| Compound | Symmetry | System | Method | Remark | Result |
|---|---|---|---|---|---|
| HgHfPd | P4/nmm | - | SevenNet-l3i5 (machine-learned potential) | - | bulk elastic modulus 77 GPa |
| HfPb₂GeO₈ | Cmmm | - | DFT (PBEsol) | without LO-TO splitting | highest-frequency Γ mode without LO–TO splitting 713 cm^-1 |
| Ge₂TeS₂ | Cc | - | DD-RSH-CAM | - | calculated electronic band gap 1.89 eV |
| GaAl₂Sb₃ | Imm2 | - | HSE06 hybrid DFT | - | calculated E_g^dir 1.625 eV |
| KVCl₆ | F4̄3m | - | DFT (PBEsol) | doubtful | total (electronic + ionic) dielectric constant 10.2 |
| tin(IV) sulfide | R3̄m | under biaxial strain of +1.6% in the (0001) plane, other dimensions fixed | HSE06+D3(BJ) | - | lowest optical phonon frequency at Γ (imaginary shown as negative) 26.46 cm^-1 |
| CrZrCN | R3m | - | rSCAN | not the ground state | volume 10.9 Å³/atom |
| ZrMg₂Ga | I4/mmm | - | DFT (PBEsol) | - | volume 20.0 Å³/atom |
| KCuS | P6₃/mmc | - | HSE06 hybrid DFT | - | formation energy per atom -0.83 eV per atom |
| AuHg₂BSe₂S₂ | Pmn2₁ | - | DFT (PBEsol) | - | polycrystalline shear wave velocity 1.573 km/s; Θ_D (elastic) 188.5 K |
| MgHgTeSe | Cm | - | HSE06 hybrid DFT | - | maximum zone-centre vibrational frequency of the computational cell 276.3 cm^-1; mixing enthalpy with respect to Cm MgHgSe₂ and Cm MgHgTe₂ -7.456 meV atom⁻¹ |
| MgLuYAl | F4̄3m | using the MgLaYAl cell parameters | DFT (PBEsol) | - | mean nearest-neighbour (NN) spacing 3.232 Å; mean distance d_avg of the 8 nearest atoms from the Lu site 3.232 Å |
| Mg₄Bi₂AsPO₁₂ | Amm2 | at a pressure of 1.5 GPa | r2SCAN meta-GGA | - | lowest optical phonon frequency at Γ (imaginary shown as negative) -25.56 cm^-1; average high-frequency dielectric constant 3.396; mean long-wavelength refractive index 1.843 |
| W₂O₂I₅Br₃ | P1 | - | r2SCAN meta-GGA | doubtful | hole conductivity effective mass (directional harmonic mean) 0.789 m_e |
| AlBP₂ | R3m | - | optB88-vdW | - | volume 16.6 Å³/atom |
| Ga6PAs3Sb2 | P3m1 | - | r2SCAN meta-GGA | without LO-TO splitting | highest-frequency Γ mode without LO–TO splitting 352 cm^-1 |
| CsCaP | P4/nmm | -1% biaxial strain in the (001) plane | PET-OMat-S (machine-learned potential) | - | strain energy 0.976 meV atom⁻¹; average in-plane stress (σ_xx + σ_yy)/2 (tensile > 0) -0.434 GPa |
| HfTiPtS₆ | P3m1 | - | DFT-LDA | - | formation energy per atom -1.21 eV per atom |
| ZrTi₂SnS₈ | P2/m | under biaxial strain of +0.75% in the (001) plane | mBEEF | - | calculated electronic band gap 0.35 eV |
| Cd₂Zn₃Se₅ | R3m | - | r2SCAN meta-GGA | - | formation energy per atom -0.79 eV per atom |
| Mg₄S₃Te | R3m | - | HSE06 hybrid DFT | - | calculated E_g^dir 2.097 eV |
| K₄SeTe | P4/mmm | - | DFT (PBEsol) | - | mean long-wavelength refractive index 1.862; n_e − n_o 0.003 |
| SrPt3Si2 | P6/mmm | - | PET-MAD-S 1.6 (machine-learned potential) | - | lowest optical phonon frequency at Γ (imaginary shown as negative) 43.53 cm^-1 |
| BaPt3Ga4 | P4/mmm | - | PET-OMAD-S (machine-learned potential) | - | lowest optical phonon frequency at Γ (imaginary shown as negative) 51.68 cm^-1 |